Calculated properties

[BEEF-vdW on rescaled rev-vdW-DF2 geometries] tin substituting for a single silicon atom 0.6 Å beneath the nickel-terminated (100) surface of delta-Ni₂Si, tin atom shifts off its nominal site on relaxing, crystal axes b < a < c (remark: the same calculation in rev-vdW-DF2 missed its lab check on pure metals; the clean slab may be magnetic): substitution energy (Sn taken from solid α-Sn, Si returned to solid Si) = 0.37 eV
[RPBE//rev-vdW-DF2] reaction Al(N(CH3)2)(hfac)* → Al(N(CH3)2)* + hfac* on Al-terminated θ-CuAl2(001), hfac: hexafluoroacetylacetonate (remark: this method puts whole depositions too far uphill; the surface itself rearranges): reaction energy (each species adsorbed separately) = 0.51 eV
[r²SCAN ΔSCF on r²SCAN+rVV10 geometries] hydroxylated monoclinic HfO2(-111), with 2.3 terminal OH and 2.3 bridging OH per nm², Cl atom (in C10H10ClHf; bonded to Hf, and to Hf of the surface) of the adsorbed product of the step O-H* + HfCp2Cl2 → O-Hf(C5H5)2Cl* + HCl, coverage 0.76 per nm² (remark: not checked against measurements; the product may have lower forms): core-level Cl 2p3/2 binding-energy shift (relative to Cl bonded to Hf in gaseous HfCp2Cl2) = -0.07 eV, initial-state part of the Cl 2p3/2 shift (relative to Cl bonded to Hf in gaseous HfCp2Cl2) = 0.97 eV, final-state (screening) part of the Cl 2p3/2 shift (relative to Cl bonded to Hf in gaseous HfCp2Cl2) = -1.04 eV
[optB88-vdW//rev-vdW-DF2] CCC(a) → C2(a) + C(a), Al₃Ti(110), Al termination (remark: the same calculation in rev-vdW-DF2 missed its lab check; the surface itself rearranges; the barrier may be too low, as DFT didn't follow the whole path): activation barrier from the adsorbed reactant = 2.35 eV
[r²SCAN ΔSCF on r²SCAN+rVV10 geometries] clean W(110), Mo atom (bonded to 2 O and 2 Cl, and to 2 W of the surface) of intact adsorbed MoO2Cl2, adsorption density 0.88 nm⁻² (remark: not checked against measurements; partly dissociated, with a bond stretched by over 18%; at best metastable, as a reacted form is lower; less sure for a transition metal in a compound): core-level Mo 3d5/2 binding-energy shift (relative to Mo bonded to 2 O and 2 Cl in gaseous MoO2Cl2, after adding the adsorbate-free surface's work function) = -6.52 eV, initial-state part of the Mo 3d5/2 shift (relative to Mo bonded to 2 O and 2 Cl in gaseous MoO2Cl2, after adding the adsorbate-free surface's work function) = -2.36 eV, final-state (screening) part of the Mo 3d5/2 shift (relative to Mo bonded to 2 O and 2 Cl in gaseous MoO2Cl2, after adding the adsorbate-free surface's work function) = -4.16 eV
[r²SCAN ΔSCF on r²SCAN+rVV10 geometries] bare NiSi (010) substrate (Pnma axes, b < a, c), surface Si atom (bonded to 4 Ni and Si, and to Si of the adsorbate; 0.1 Å above the adsorbate-free surface's top heavy atom) beside reacted SiMe2Cl2 (split into C2H6ClSi (on Ni and Si) and Cl (on Si)), adsorption density 0.89 nm⁻² (remark: its lab check passed, but had no case like this; the thin slab distorts; the surface is metastable, as it has a lower form; other products may be lower): core-level Si 2p3/2 binding energy (from the Fermi level, calibrated to one measured line) = 99.09 eV, core-level Si 2p3/2 binding-energy shift (relative to the substrate's own line) = -0.48 eV, initial-state part of the Si 2p3/2 shift (relative to the substrate's own line) = -0.49 eV, final-state (screening) part of the Si 2p3/2 shift (relative to the substrate's own line) = 0.01 eV
[r²SCAN+rVV10] bare Ru(0001), bis(ethylcyclopentadienyl)ruthenium adsorbed on a full inhibitor layer of methanethiol (bound by MeSH → CH3S* + ½ H2; 6.3 per nm²), less one molecule per cell,, 1.57 nm² cell (remark: not checked against measurements): molecular adsorption energy (negative if bound) = -0.83 eV
[HSE06] beta-Si₃N₄, B–vacancy defect pair (B_Si–V_N), charge +1, spin 1/2, on the N site with 3 Si at a mean 1.73 Å, about Cs symmetry, nucleus: Si with 4 N at 1.72 to 1.75 Å, 2.98 Å from the atom with the most spin, mean of 2 alike (remark: this charge is never the stable one; the isotropic part lacks core polarization): isotropic ²⁹Si hyperfine coupling a = -7.64 MHz, axial ²⁹Si hyperfine coupling b (A∥ = a + 2b) = -0.49 MHz
[r2SCAN] Sn at the Σ17 (530)[001] symmetric tilt boundary in bcc Mo, one segregated atom for every 0.87 nm² of boundary (remark: this method missed its lab check): segregation energy from a substitutional site in bulk Mo (negative if bound) (most stable site) = -0.76 eV
[r²SCAN with HSE06 band edges] α-Al₂O₃, Sc dopant on an Al site (remark: less sure for a partly filled d or f shell; the host's gap may be too narrow): transition level above valence band (0/-1) = 7.78 eV, transition level below conduction band (0/-1) = 0.33 eV
[r2SCAN] amorphous In-Zn oxide (In:Zn = 1:5), Zn atom (bonded to 5 O; 3.53 Å from the defect) at interstitial H (charge -1; as a hydroxyl; nearest metals In at 2.3 Å, Zn at 2.4 Å, Zn at 2.5 Å, Zn at 2.5 Å and Zn at 2.6 Å) (remark: such values missed their lab check; a learned potential made the glass; metals trap two of the electrons, and in HSE06 such forms are almost never as stable as charge +1; the sign means little, as η is near 1): quadrupole coupling C_Q of ⁶⁷Zn = 21.8 MHz, field-gradient asymmetry η = 0.99
[LAK] Ca₄Ni₄Ge₃ (Cmcm), structure optimized with r2SCAN, axes chosen so that c > b > a: mean Fermi velocity = 5.20 ×10⁵ m/s
[BEEF-vdW on rescaled rev-vdW-DF2 geometries] B in place of one Si atom 5.4 Å below the Si-terminated C49-TiSi2(021) surface, axes a < c < b (remark: the same calculation in rev-vdW-DF2 missed its lab check on pure metals; the real surface would probably be partly covered by its own adatoms): substitution energy (B taken from gaseous BH3 minus 3/2 H2, Si returned to solid Si) = -0.38 eV
[r²SCAN + transition-state theory with a kT/h prefactor] regular Zn-O bond near the a-HfO₂/a-InGaZnO₄ interface, 0.4 Å into the amorphous HfO2 from interface 1, total charge 0, reaction: Zn-O + H2 → Zn-H + H-O (remark: one path at one site in one model; the products have a lower arrangement; not checked against measurements): log10 of the zero-point-corrected reverse rate per second (at 125 °C) = 10.0, log10 of the zero-point-corrected reverse rate per second (at 400 °C) = 11.4
[r²SCAN + T-matrix and Boltzmann transport] diamond-cubic Ge, substitutional Zr impurity, neutral charge state, relaxed off-site Zr, defect density 1e20 cm^-3 (remark: this method missed its lab check): mean phonon-defect scattering rate from the force-constant change alone (0.5 THz) = 0.14 ns⁻¹, mean phonon-defect scattering rate from the force-constant change alone (1 THz) = 3.0 ns⁻¹, mean phonon-defect scattering rate from the force-constant change alone (1.5 THz) = 38 ns⁻¹, mean phonon-defect scattering rate from the force-constant change alone (2 THz) = 120 ns⁻¹, mean phonon-defect scattering rate from the force-constant change alone (3 THz) = 68 ns⁻¹, mean phonon-defect scattering rate from the force-constant change alone (4 THz) = 43 ns⁻¹
[r²SCAN+rVV10] a-SiO₂ with a surface OH coverage of 4.1 per nm², full inhibitor layer of 3-hexyne (bound by hexyne + H* → C6H11*), 1.45 nm² periodic slab, molecular surface concentration 3.4 nm⁻² (remark: one patch of a glass that a learned potential made; the layer with a gap isn't in its best packing; the slab has a lower form; this layer may not form): diameter of the widest opening once the most weakly held molecule is removed = 4.1 Å
[harmonic transition-state theory on RPBE//rev-vdW-DF2] reaction Ni(dmap)* → Ni* + dmap* on Ni(111), dmap: 1-dimethylamino-2-propoxide (remark: close to its periodic image, so may depend on the cell's size; no saddle, as the path falls straight to the products): log10 of the forward rate constant in s⁻¹ (200 °C) = -1.8, log10 of the forward rate constant in s⁻¹ (300 °C) = 0.6, log10 of the forward rate constant in s⁻¹ (400 °C) = 2.3, log10 of the backward rate constant in s⁻¹ (300 °C, per site at unit coverages) = 8.1
[r²SCAN-D4//ωB97X-D3(BJ)] gas-phase electron-impact dissociative ionization CHCl₃ + e⁻ → H⁺ + CCl₃ + 2e⁻: thermochemical threshold energy at 0 K = 17.29 eV
[r²SCAN-D4//ωB97X-D3(BJ)] dissociative electron attachment to gas-phase HfOI yielding HfI⁻ + O (remark: not checked against measurements): thermochemical threshold energy at 0 K = 7.01 eV
[BEEF-vdW on rescaled rev-vdW-DF2 geometries] Ge in place of one Ta atom 4.0 Å below the Al-terminated Al3Ta(110) surface, Ge relaxes off the site (remark: the same calculation in rev-vdW-DF2 missed its lab check on pure metals): substitution energy (Ge taken from solid Ge, Ta returned to solid Ta) = 2.41 eV
[PBE0-D3(BJ)//ωB97X-D3(BJ)] the gas-phase dissociative ionization e⁻ + IrMe → Ir + CH3⁺ + 2 e⁻ (remark: not checked against measurements): thermochemical threshold energy at 0 K = 12.76 eV
[rev-vdW-DF2] Sn in place of one Pt atom 4.6 Å below the Pt(111) surface (remark: this method missed its lab check on pure metals): substitution energy (Sn taken from solid α-Sn, Pt returned to solid Pt) = -1.27 eV
[ωB97X-D3(BJ)] the transition state of the gas-phase reaction RuO4 + Si(OH)(CH3)(OSiH3)2 → RuO3(OSi(CH3)(OSiH3)2)(OH), singlet path; second reactant: a molecular model of a silanol beside a methyl; surface modeled: a low-k organosilicate: magnitude of the imaginary frequency = 968 cm-1, total Hirshfeld charge on the first reactant's atoms = 0.16 e
[transition-state theory with Eckart tunneling on PBE0-D3(BJ)//ωB97X-D3(BJ)] gas-phase abstraction Ru(PhEt)(chd) + CH3 → Ru(cyclo[CH2CHCHCHCHCH])(PhEt) + CH4, PhEt: ethylbenzene, chd: 1,3-cyclohexadiene (remark: not checked against measurements): log10 of the rate constant in cm³ molecule⁻¹ s⁻¹ (100 °C, high-pressure limit) = -16.2, log10 of the rate constant in cm³ molecule⁻¹ s⁻¹ (200 °C, high-pressure limit) = -15.7, log10 of the rate constant in cm³ molecule⁻¹ s⁻¹ (300 °C, high-pressure limit) = -15.3, log10 of the rate constant in cm³ molecule⁻¹ s⁻¹ (400 °C, high-pressure limit) = -15.0
[optB88-vdW//r²SCAN+rVV10] Cu2O(100) with 5.6 bridging OH per nm² (a model of copper's native oxide), carrying the product of RuCp2 → C10H9Ru* + H* (by C-H scission, and then H2O leaves to the gas, taking the surface's OH with it), reaction Ru(C5H5)(C5H4)* + H2 → RuH(C5H4)* + CpH, slab cell with a surface area of 1.43 nm² (remark: not checked against measurements; the precursor's own reaction is doubtful): activation barrier (from the adsorbed state) = 1.59 eV, transition-state energy (relative to the separated reactants) = 1.48 eV, reaction energy (from the separated reactants to the adsorbed products) = 1.25 eV, reaction energy (from the separated reactants to the separated products) = 2.41 eV, desorption energy of the gaseous product = 1.16 eV
[HSE06 on r²SCAN+rVV10 geometries] Ca-substituted Pbca HfO₂ (antipolar orthorhombic), Ca/(all cations) = 3.12%, compensating O vacancy site fraction = 1.56%, film constrained in plane to the (111) net of the polar phase, biaxially strained by +3%, own lowest-energy orientation, alloy modeled by one Hf₃₁CaO₆₃ SQS (remark: not checked against measurements): calculated band gap (counting any defect levels) = 5.8 eV
[HSE06] diamond cubic Si (Fd-3m), Au–C defect pair (Au_Si–Cᵢ), charge -2, spin 1/2, about Cs symmetry, nucleus: Si with 1 C at 1.81 Å and 3 Si at 2.34 to 2.42 Å, 1.81 Å from the atom with the most spin (remark: the isotropic part lacks core polarization): isotropic ²⁹Si hyperfine coupling a = 29.5 MHz, axial ²⁹Si hyperfine coupling b (A∥ = a + 2b) = -0.65 MHz
[rev-vdW-DF2] reaction Ru(tmm)* → Ru* + tmm* on Al-terminated RuAl(100), tmm: trimethylenemethane (remark: this method puts whole depositions too far uphill): reaction energy (each species adsorbed separately) = 0.10 eV
[ωB97M-V/C-PCM//B3LYP-D4] the aqueous cleavage of the Si-C bond of Si(OSiH3)2(OH)-CH3 (a cluster model of a low-k organosilicate) by acid hydrolysis with H3O⁺, 3 further explicit waters, etchant at 1 mol/L, dissociative path (remark: this method missed its lab check; the change with temperature is unreliable; probably too high, as the hydronium must stay beside the bond): log10 of the Eyring rate per bond in s⁻¹ (80 °C, 1 mol/L of etchant) = -17.3, log10 of the Eyring rate per bond in s⁻¹ (160 °C, 1 mol/L of etchant) = -13.6
[harmonic transition-state theory on optB88-vdW//rev-vdW-DF2] the reaction cyclo[C(C)CHCHCHCH]* → cyclo[C(C)CCHCHCH]* + H* on Ir(211) (remark: the same calculation in rev-vdW-DF2 missed its lab check on barriers): log10 of the forward rate constant in s⁻¹ (200 °C) = 4.2, log10 of the forward rate constant in s⁻¹ (300 °C) = 5.8, log10 of the forward rate constant in s⁻¹ (400 °C) = 6.9, log10 of the backward rate constant in s⁻¹ (300 °C, per site at unit coverages) = 5.0
[LAK on r²SCAN geometries] a-InGaZnO₄ cooled at a rate of 270 × 10¹² K/s, O atom (neighbours Ga at 1.90 Å (which has 3 O), Zn at 1.97 Å (5 O), Ga at 2.02 Å (4 O), In at 2.19 Å (6 O); 3.03 Å from the defect) at an O vacancy (charge +1; the missing O was bonded to 2 In and 1 Ga; nearest metals Ga at 1.8 Å, In at 2.0 Å, In at 2.5 Å, Ga at 3.5 Å and In at 3.5 Å) (remark: a learned potential made the glass; this form is never the stable one in HSE06): net s spin on the atom (in its PAW sphere) = 0.005 electrons, net p spin on the atom (in its PAW sphere) = 0.044 electrons
[RPBE//rev-vdW-DF2] the reaction Ti(NH3)Cp2* → Ti(NH3)(Cp)* + (Cp)* on N/Ti-terminated TiN(100) (remark: this method puts whole depositions too far uphill): reaction energy (each species adsorbed separately) = -0.12 eV